According to r2SCAN with HSE06 band edges, the F$_{O}$ defect in calcium metagermanate perovskite (Pnma, no. 62) (4c site at fractional coordinates (0.49, 0.25, 0.57), growth optimized for forming this defect) has a defect formation energy at mid-gap of -0.17 eV.
According to r2SCAN+rVV10, Ca$_2$CoIr (R3m, no. 160) has a first-neighbor distance r(Co–Ir) of 2.34 angstrom, a first-neighbor distance r(Ca–Co) of 3.02 angstrom and a first-neighbor distance r(Ca–Ir) of 3.03 angstrom.
At the HSE06 level, the H$_{i}$ defect in bixbyite indium oxide (Ia$\bar{3}$, no. 206) shows a charge-state transition level (+1/0) referenced to the VBM of 2.57 eV and a charge-state transition level (+1/0) under the CBM of 0.03 eV.
According to r2SCAN with HSE06 band edges, the Co$_{Nb}$ defect in Cu$_3$NbSe$_2$S$_2$ (Cmm2, no. 35) has a number of unpaired electrons (q = +1) of 3, a number of unpaired electrons (q = -1) of 5 and a number of unpaired electrons (q = -2) of 4.
According to r2SCAN+rVV10, a (1 1 1) slab of Nb(S$_2$)(P$_2$S$_6$) (Cmce, no. 64) (outermost layer S, subsurface 2 S, from the bulk band edges) has an ionization energy of 5.72 eV.
At the r²SCAN level, the (001) surface of Fe5Pt (Cmmm) (ending in Fe2Pt over 3 Fe) shows a work function of 4.88 eV.
At the r2SCAN with HSE06 band edges level, the V$_{Ga}$ defect in Ga$_2$SiS (I$\bar{4}$2d, no. 122) (in the growth environment that most promotes this defect) (remark: further charges may be stable) shows a defect formation energy at mid-gap of 1.54 eV.
According to RPA+ on HSE06's orbitals, migration of the copper interstitial in corundum alumina (q=+2, unpaired electrons: 1) (remark: this method missed its lab check) has a 3D migration barrier of 2.23 eV.
At the r²SCAN level, Ca and Te on each other's sites in CaTe3O8 (C2/c) (charge: 0) shows a swap energy ΔE$_{swap}$ for two nearby atoms of 1.49 eV.
According to r²SCAN, the (0001) CeB$_2$C surface (R$\bar{3}$m, no. 166) (outermost layer a half layer of Ce, subsurface Ce and B$_6$C$_3$) has a tensile surface stress τ averaged over in-plane directions of 1.0 N/m.
At the r²SCAN level, the (113) surface of Ba2LaB18 (P4/mmm) (ending in 9 B over Ba2La) shows a surface energy of 1.85 J m⁻².
At the r²SCAN level, a V$_{Te}$-V$_{Te}$ pair in zincblende cadmium telluride shows a metastable charge-state transition level (+4/+3) referenced to the VBM of 0.32 eV, a metastable charge-state transition level (+3/+2) referenced to the VBM of -0.17 eV, a metastable charge-state transition level (+2/+1) referenced to the VBM of 0.96 eV and a metastable charge-state transition level (+1/0) referenced to the VBM of 0.57 eV.
According to r²SCAN, the V$_{Al}^{0}$ defect in Ti$_3$NiAl$_2$O (Fd$\bar{3}$m, no. 227) (Al-rich conditions) has a ΔE$_f$ without atomic relaxation of 3.48 eV and a change in net magnetic moment of 0.0 μ_B.
At the r2SCAN with HSE06 band edges level, the Li$_{Mg}$ defect in MgGa$_2$GeN$_4$ (I$\bar{4}$2m, no. 121) (remark: further charges may be stable) shows a charge-state transition level (0/-1) referenced to the VBM of 0.90 eV and a charge-state transition level (0/-1) under the CBM of 2.53 eV.
According to r²SCAN, the (10$\bar{1}$0) C14 WBe$_2$ surface (outermost layer a half layer of Be, subsurface 2 Be and 2 Be and, on the other side, outermost layer a half layer of Be, subsurface W$_2$Be) has a mean specific surface energy of 3.52 J m⁻² and a mean tensile surface stress averaged over in-plane directions of 2.4 N/m.
According to HSE06, a (0 0 1) slab of CCPS (CuCrP$_2$S$_6$) (P2$_1$/c, no. 14) (outermost layer 6 S, subsurface Cu, from the bulk band edges) has an ionization energy of 6.73 eV.
According to r²SCAN, the (11-20) surface of Ag3NSeO3 (R3c) (ending in Ag over O) has a surface energy of 0.48 J m⁻².
According to r2SCAN+rVV10, the (01$\bar{1}$5) Rb$_3$Au$_3$Sb$_2$ surface (R$\bar{3}$m, no. 166) (outermost layer a half layer of Au, subsurface Sb) has an outward shift δz of outer Au atoms with respect to mid-slab of -0.58 angstrom.
At the r²SCAN level, ZnPt$_3$O$_6$ (Cmmm, no. 65) shows a ΔE$_f$ of -0.85 eV/atom.
At the PBE0 level, N on B's site next to interstitial H in h-BN (P63/mmc) (remark: the host may rearrange around N_B(-1)) shows a complex binding energy (isolated defects minus complex) for N$_{B}^{-1}$ + H$_{i}^{-1}$ ⇌ (N$_{B}$-H$_{i}$)$^{-2}$ of 1.78 eV.
According to r²SCAN, the (0001) 6H-perovskite Ba$_3$ZnRu$_2$O$_9$ surface (outermost layer a half layer of Zn, subsurface 3 O, from the bulk band edges) has a CBM depth below vacuum of 3.20 eV.
According to r2SCAN+rVV10, the (10$\bar{1}$4) PbSb$_2$Te$_4$ surface (R$\bar{3}$m, no. 166) (outermost layer a half layer of Pb, subsurface Te) has an outward shift δz of outer Pb atoms with respect to mid-slab of -0.11 angstrom.
According to r2SCAN with HSE06 band edges, the Li$_{Zn}$ defect in SrZn$_2$(AsO$_4$)$_2$ (P2$_1$/c, no. 14) (Wyck. 4e, frac. coords [0.43, 0.07, 0.72]) (remark: further charges may be stable) has a charge-state transition level (0/-1) referenced to the VBM of 1.85 eV and a charge-state transition level (0/-1) under the CBM of 3.22 eV.
According to r2SCAN+rVV10, NiPd2Te6 (P-31m) has a volume per atom of 23.9 Å³/atom.